r2SCAN+rVV10 gives one Ca atom on free-standing monolayer 1H-MoSe2 with one Mo vacancy (at its deepest site) a distance of the atom from the monolayer mid-plane of 0.00 Å, a net Bader charge of Ca of 1.34 e, a Hirshfeld-partitioned spin magnetization on Ca of 0.07 Bohr magnetons, a total spin moment M_tot of 2 Bohr magnetons, a minimum Ca–Se distance of 2.76 Å and a minimum Ca–Mo distance of 3.44 Å.

r2SCAN+rVV10 predicts that individual Ga atom on free-standing graphene with a pore-6 defect (six atoms of one ring removed), its 6 edge atoms each decorated with a single F (at the transition state for passing through) has a distance of the atom from the monolayer mid-plane of 2.24 Å, a net Bader charge of Ga of 0.75 e, a Hirshfeld-partitioned spin magnetization on Ga of 0.04 Bohr magnetons, a total spin moment M_tot of 1 Bohr magnetons, a minimum Ga–F distance of 2.05 Å and a deformation energy of the sheet of 1.13 eV.